Simulation summary

trigonal HfTaSSe3 (P3m1), Br_S center, 1-in-4 replacement by rVV10 → substitution energy -0.35 eV
monoclinic NaLiScSbS4 (P2/m) by TM → mean electron effective mass 0.76 m_e